First-principles data

transition-state theory on rev-vdW-DF2//r2SCAN+rVV10 gives tetrakis(dimethylamido)hafnium adsorbed on a full inhibitor layer of butanethiol (bound by BuSH + OH* → C4H9S* + H2O; 3.1 per nm²) on amorphous Ta2O5 with 4.7 OH per nm² (1.27 nm² cell) (remark: not checked against measurements; one patch of a glass that a learned potential made; the slab has a lower form; with estimated vibrations) a log10 of the molecular desorption rate constant in s⁻¹ at 150 °C of 12.9. transition-state theory on ωB97M-V//r2SCAN+rVV10 predicts that Mo(CO)6 adsorbed on Si(100)-(2×1) surface with one OH and one H per dimer and all OH groups aligned on one side of the row (supercell area of 1.18 nm²) (remark: not checked against measurements) has a log10 of the molecular desorption rate constant in s⁻¹ at 150 °C of 11.3 and a log10 of the molecular desorption rate constant in s⁻¹ at 250 °C of 12.4. transition-state theory on optB88-vdW//r2SCAN+rVV10 predicts that dichlorobis(cyclopentadienyl)hafnium adsorbed on a full inhibitor layer of butanethiol (bound by BuSH → C4H9S* + ½ H2; 6.1 per nm²) on Cu(111) (clean surface) (supercell area of 1.48 nm²) (remark: not checked against measurements; with estimated vibrations) has a log10 of the molecular desorption rate constant in s⁻¹ at 150 °C of 11.2 and a log10 of the molecular desorption rate constant in s⁻¹ at 250 °C of 12.5. transition-state theory on HSE06-D3(BJ)//r2SCAN+rVV10 predicts that bis(tert-butylimido)bis(dimethylamido)molybdenum adsorbed on a full inhibitor layer of bis(dimethylamino)dimethylsilane (bound by SiMe2(NMe2)2 + H* → SiC4H12N* + C2H7N; 2.1 per nm²) on amorphous SiO2 with 4.1×10¹⁴ OH/cm² (supercell area of 1.45 nm²) (remark: not checked against measurements; one patch of a glass that a learned potential made; the slab has a lower form; with estimated vibrations) has a log10 of the molecular desorption rate constant in s⁻¹ at 150 °C of 10.7 and a log10 of the molecular desorption rate constant in s⁻¹ at 250 °C of 12.5. transition-state theory on optB88-vdW//r2SCAN+rVV10 gives tetrakis(dimethylamido)molybdenum adsorbed on a full inhibitor layer of bis(dimethylamino)dimethylsilane (bound by SiMe2(NMe2)2 + H* → SiC4H12N* + C2H7N; 1.8 per nm²) on amorphous Al2O3 with 7.2×10¹⁴ OH/cm² (supercell area of 1.11 nm²) (remark: not checked against measurements; one patch of a glass that a learned potential made; the slab has a lower form; with estimated vibrations) a log10 of the molecular desorption rate constant in s⁻¹ at 150 °C of 9.9, a log10 of the molecular desorption rate constant in s⁻¹ at 250 °C of 11.6 and a log10 of the molecular desorption rate constant in s⁻¹ at 350 °C of 12.7. transition-state theory on optB88-vdW//r2SCAN+rVV10 gives Mo(C6H6)2 adsorbed on a full inhibitor layer of butanethiol (bound by BuSH → C4H9S* + ½ H2; 5.6 per nm²) on clean TiN (100) facet (supercell area of 1.78 nm²) (remark: not checked against measurements; a structure isn't fully relaxed; its electronic state is in doubt; the reference layer relaxed to a lower form; with estimated vibrations) a log10 of the molecular desorption rate constant in s⁻¹ at 150 °C of 12.3. transition-state theory on r2SCAN+rVV10 predicts that tricarbonyl(trimethylenemethane)ruthenium adsorbed on a full inhibitor layer of methanethiol (bound by MeSH → CH3S* + ½ H2; 6.3 per nm²) on Ru(0001) (clean surface) (supercell area of 1.57 nm²) (remark: not checked against measurements; with estimated vibrations) has a log10 of the molecular desorption rate constant in s⁻¹ at 150 °C of 12.2. transition-state theory on optB88-vdW//r2SCAN+rVV10 predicts that HfCl4 adsorbed on a full inhibitor layer of benzenethiol (bound by PhSH + NH2* → C6H5S* + NH3; 3.4 per nm²) on a-Si3N4 surface bearing 4.3 NH2 groups and 4.3 NH groups per nm² (supercell area of 1.16 nm²) (remark: not checked against measurements; one patch of a glass that a learned potential made; the slab has a lower form; with estimated vibrations) has a log10 of the molecular desorption rate constant in s⁻¹ at 150 °C of 10.8, a log10 of the molecular desorption rate constant in s⁻¹ at 250 °C of 11.9 and a log10 of the molecular desorption rate constant in s⁻¹ at 350 °C of 12.6. transition-state theory on rev-vdW-DF2//r2SCAN+rVV10 predicts that methoxo(methyl)bis(methylcyclopentadienyl)hafnium adsorbed on a full inhibitor layer of acetic acid (bound by AcOH + OH* → C2H3O2* + H2O; 6.7 per nm²), less one molecule per cell, on amorphous HfO2 with 6.7×10¹⁴ OH/cm² (supercell area of 1.19 nm²) (remark: not checked against measurements; one patch of a glass that a learned potential made; with estimated vibrations) has a log10 of the molecular desorption rate constant in s⁻¹ at 150 °C of 11.8. transition-state theory on rev-vdW-DF2//r2SCAN+rVV10 gives tetrakis(dimethylamido)zirconium adsorbed on a full inhibitor layer of acetylacetone (enol) (bound by Hacac → C5H7O2* + ½ H2; 2.7 per nm²) on bare W(110) (1.48 nm² cell) (remark: not checked against measurements; with estimated vibrations) a log10 of the molecular desorption rate constant in s⁻¹ at 150 °C of 12.6. transition-state theory on rev-vdW-DF2//r2SCAN+rVV10 predicts that tricarbonyl(trimethylenemethane)ruthenium adsorbed on a full inhibitor layer of acetic acid (bound by AcOH + OH* → C2H3O2* + H2O; 5.7 per nm²), less one molecule per cell, on wurtzite CoO(0001) with 5.7 bridging OH per nm² (a model of cobalt's native oxide) (1.40 nm² cell) (remark: not checked against measurements; this method nearly closes the oxide's gap; with estimated vibrations) has a log10 of the molecular desorption rate constant in s⁻¹ at 150 °C of 12.1.